1. In₄Ga₃AlSb₈ in #115: PET-OMat-S (machine-learned potential) volume 33.2 Å³ per atom
2. Ce₃GaN in #221: AM05 volume 21.6 Å³ per atom
3. Ba₄SbCl₅ in #71: MACE-MPA-0 (machine-learned potential) volume 39.1 Å³ per atom
4. PtSSe in #12, biaxially strained by +2.4% in the (100) plane: rev-vdW-DF2 volume 22.2 Å³ per atom